## VW (Pm-3m)
PET-OMAD-S (machine-learned potential) results
volume per atom: 14.2 A^3/atom

## Ba2NiCu (Amm2, orthorhombic)
AM05 results
volume per atom: 30.3 A^3/atom

## GaTaSe4 (P2/c)
PBEsol results
volume per atom: 23.9 A^3/atom

## Na2LaBiTe4 (P2/m)
PBEsol results
volume per atom: 32.8 A^3/atom

## BeCN2 (I-4m2, tetragonal)
LDA results
volume per atom: 9.1 A^3/atom

## Ni7Al (I4/mmm, tetragonal)
r2SCAN results
volume per atom: 10.8 A^3/atom

## Ti3W2Al (P4/mmm, tetragonal)
PBEsol results
volume per atom: 15.7 A^3/atom

## Zn6SSeTe4 (P3m1, trigonal)
r2SCAN results
volume per atom: 26.1 A^3/atom

## ZrIrGa5 (P4/mmm, tetragonal)
LDA results
volume per atom: 16.4 A^3/atom

## BiGaF6 (R-3, rhombohedral), -1% biaxial strain in the (11-20) plane
LDA results
volume per atom: 13.2 A^3/atom

## PbGeS2 (R-3m, rhombohedral)
HSE06 results
volume per atom: 23.0 A^3/atom

## Ge3SeTe2 (Immm, orthorhombic)
PBEsol results
volume per atom: 24.3 A^3/atom